Compound, Symmetry, System, Functional, Remark, Result
amorphous Si3N4 with 4.3 NH2 and 4.3 NH per 100 Å² of surface, -, "reaction [C2H2N3]* + Hf(NMe2)4 → NMe2* + [C2H2N3]Hf(NMe2)3 (Hf(NMe2)4 = tetrakis(dimethylamido)hafnium) at a full inhibitor layer of 1,2,4-triazole (bound by triazole + NH2* → C2H2N3* + NH3; 3.4 per nm²), 1.16 nm² supercell, gas pressure 10 Pa", transition-state theory on r2SCAN+rVV10, not checked against measurements; its edge-sharing tetrahedra may be unusually reactive; one patch of a glass that a learned potential made; the slab has a lower form; with estimated vibrations, "log10 of the net turnover frequency in s⁻¹ at 150 °C, neglecting competing reactions -14.3; log10 of the net turnover frequency in s⁻¹ at 250 °C, neglecting competing reactions -12.9; log10 of the net turnover frequency in s⁻¹ at 350 °C, neglecting competing reactions -11.8"
alpha-quartz silicon(IV) oxide, -, "nearest-neighbor N_{O}–H_{i} pair, charge +1, spin 1/2, about C1 symmetry, nucleus: Si with 3 O at 1.58 to 1.59 Å and 1 N at 1.80 Å, 1.8 Å from the atom with the most spin, mean of 2 alike", hybrid DFT (HSE06), -, ∫(ρ↑ − ρ↓) dV over the atom's Voronoi cell -0.006 electrons; integrated s spin density inside the atomic PAW sphere -0.004 electrons; site-projected net spin of p character (PAW sphere) -0.008 electrons
bare a-InGaZnO4 surface, -, "C atom (bonded to 2 H and 2 C; one of 2 alike) of intact adsorbed Ru(EtCp)2, adsorbed at an areal density of 0.86/nm²", r2SCAN ΔSCF on r2SCAN+rVV10 geometries, "not checked against measurements; one small patch, and a learned potential made the glass; a bond of the surface opens", core-level C 1s binding-energy shift (relative to C bonded to 2 H and 2 C in gaseous Ru(EtCp)2) 1.18 eV; initial-state part of the C 1s shift (relative to C bonded to 2 H and 2 C in gaseous Ru(EtCp)2) 1.90 eV; final-state (screening) part of the C 1s shift (relative to C bonded to 2 H and 2 C in gaseous Ru(EtCp)2) -0.72 eV
wurtzite Ga0.75Sc0.25N with 16.7% Al on the cation sublattice, -, "zero stress, single Ga28Sc12Al8N48 SQS, homogeneous polarization switching via the nonpolar h-BN-like phase", DFT (PBEsol), the same calculation in r2SCAN+rVV10 missed its lab check; real films switch at far lower fields, "intrinsic Ec from the steepest slope of the path (forward) 22.2 MV/cm; intrinsic coercive field for backward switching, from the steepest slope of the energy path 22.1 MV/cm"
Pd impurity at the Σ9 (114)[1-10] symmetric tilt grain boundary in body-centered cubic Mo, -, "on a Mo site at a distance of 1.9 Å from the grain boundary plane, 1 solute atom per 0.84 nm² of boundary", DFT (r2SCAN), this method missed its lab check, "ΔE_seg (bulk Mo substitutional reference, negative = exothermic segregation) -0.72 eV"
the gas-phase dissociative electron attachment e⁻ + GeH(CF3) → Ge(CF3)⁻ + H, -, -, CCSD(T)//ωB97X-D3(BJ), not checked against measurements, thermodynamic energy threshold E_thr at 0 K 1.15 eV
elemental silicon, -, "nearest-neighbor B_{Si}–V_{Si} pair, charge 0, spin 1/2, about Cs symmetry, nucleus: Si with 4 Si at 2.35 to 2.36 Å, 3.81 Å from the atom with the most spin, mean of 2 alike", hybrid DFT (HSE06), the isotropic part lacks core polarization, Fermi-contact hyperfine coupling a for silicon-29 -28.6 MHz; ²⁹Si anisotropic HFCC A_aniso (A∥ = A_iso + 2A_aniso) -4.56 MHz
cubic indium monoarsenide, F-43m, "(111) CTB, rotation twin, repeat distance 36 Å along the normal", TASK on r2SCAN geometries, not checked against measurements; a shift away from the gap comes only from the repetition, "calculated bandgap narrowing -0.006 eV; valence band maximum relative to that of the perfect crystal 0.004 eV; conduction-band-edge shift with respect to the defect-free crystal, ΔE_CBM 0.010 eV"
decomposition of surface-bound CH3COH to surface-bound CH3CO and hydrogen adatom on Rh(111), -, -, RPBE//rev-vdW-DF2, not checked against measurements, ΔrE for separately adsorbed species -0.47 eV
*AlCl2F → *AlCl2 + *F on Al3Ta(110) (Al-terminated), -, -, optB88-vdW//rev-vdW-DF2, the same calculation in rev-vdW-DF2 missed its lab check; the top lies below the separated reactants or products, activation energy (Ea) relative to the adsorbed reactant state 0.69 eV; ETS − E(gas-phase reactant) -1.70 eV
the aqueous equilibrium [Cu(H2O)6]²⁺ + C2H4N4 ⇌ [Cu(C2H4N4)(H2O)5]²⁺ + H2O, -, "ligand, in any protonation state: 3-amino-1,2,4-triazole", ωB97M-V/SMD//B3LYP-D4 with 12 explicit outer waters, this method missed its lab check; the method's mean absolute error on like measurements is 1.8 log units, log10 K_assoc at T = 25 °C 5.6; ΔG°_rxn(25 °C) -31.8 kJ mol⁻¹
fluorinated β-Ga2O3(010) with 11.6×10¹⁴ F/cm², -, "reaction Ga* + 3 F* + 2 N2H4(g) → Ga vacancy + GaF3(N2H4)2(g) at a top Ga atom (originally bonded to 3 F and 2 O), 1.37 nm² slab cell", r2SCAN+rVV10, "not checked against measurements; the surface is metastable, as it has a lower form", overall reaction energy per removed atom 2.02 eV